{"compound": "monoclinic Li₂MgPuS₄", "space_group": "#10", "method": "r2SCAN meta-GGA", "formation energy [eV atom⁻¹]": -1.66}
{"compound": "monoclinic Rb₆I₂Br₃", "space_group": "#12", "method": "r2SCAN+rVV10", "iodine electric field gradient (Vzz) [×10²¹ V/m²]": 1.32, "I quadrupolar asymmetry parameter ηQ": 0.03, "absolute value of eQV_zz/h at the iodine nucleus [MHz]": 22.0, "highest-frequency I NQR line [MHz]": 6.59}
{"compound": "triclinic CuTaPS₅", "space_group": "#2", "method": "r2SCAN+rVV10 shifted to the HSE06 gap", "index of refraction at 589 nm along a principal axis tilted 13° from b": 2.68, "refractive index at 589 nm for light polarized nearly perpendicular to the ab plane": 3.02, "real part of the refractive index at 589 nm with the electric field 4° off the a axis": 3.09}
{"compound": "monoclinic Mn₂Nb₃VO₁₂", "space_group": "#7", "method": "r2SCAN+U", "number of 3d electrons per manganese atom in filled states": 5.1, "manganese 3d band centre (filled states only, valence band top at zero) [eV]": -2.34, "number of 4d electrons per niobium atom in filled states": 2.5, "niobium 4d band centre (filled states only, valence band top at zero) [eV]": -4.80, "number of 3d electrons per vanadium atom in filled states": 2.8, "vanadium 3d band centre (filled states only, valence band top at zero) [eV]": -4.51}
{"compound": "Ba6Ru3O12Cl2", "space_group": "P-3m1", "method": "r2SCAN meta-GGA", "K/μ": 2.45, "vl [km s⁻¹]": 4.21, "transverse wave speed cT [km s⁻¹]": 2.17, "Debye sound velocity vD [km s⁻¹]": 2.43, "ΘD [K]": 269, "κ_min [W m⁻¹ K⁻¹]": 0.66}
{"compound": "orthorhombic LaCoZr₂N₄", "space_group": "#63", "method": "r2SCAN meta-GGA", "elastic stiffness C44 [GPa]": 101, "elastic stiffness C55 [GPa]": 106, "elastic stiffness C66 [GPa]": 119}
{"compound": "monoclinic LiCeCl₅", "space_group": "#15", "method": "r2SCAN+rVV10", "Bader volume averaged over Li sites [Å³]": 3.7, "Bader volume averaged over Ce sites [Å³]": 17.7, "Bader volume averaged over Cl sites [Å³]": 35.3}
{"compound": "cubic Rb₂KVH₆", "space_group": "#225", "method": "r2SCAN meta-GGA", "V/N [Å3/atom]": 16.9}
{"compound": "orthorhombic CoRuRh₂", "space_group": "#47", "method": "r2SCAN meta-GGA", "average partial charge on cobalt by Bader partitioning [e]": 0.37, "average partial charge on ruthenium by Bader partitioning [e]": 0.11, "average partial charge on rhodium by Bader partitioning [e]": -0.24}
{"compound": "orthorhombic Ca₄N₂S", "space_group": "#63", "method": "r2SCAN shifted to the HSE06 gap", "refractive index along the a axis at 589 nm": 2.70, "index of refraction along b at a wavelength of 589 nm": 2.52, "nc(589 nm)": 2.61}
{"compound": "monoclinic Sc₆SnTe₅", "space_group": "#12", "method": "r2SCAN+rVV10", "volume-normalized absorption cross section of a small nanosphere in water (400–700 nm) [μm²/μm³]": 17, "volume-normalized absorption cross section of a small nanosphere in water (700–1350 nm) [μm²/μm³]": 14}
{"compound": "rhombohedral LaAuBi", "space_group": "#166", "method": "r2SCAN+rVV10", "incompressibility [GPa]": 67}